First-principles data

crystal  space group  theory  density [g/cm³]  energy above competing phases [meV/atom]  cohesive energy [eV/atom]  states at Fermi level [per eV per atom]
Ga1 O2 Sn1  C2/m  r2SCAN+rVV10  6.12  53  4.70  0.08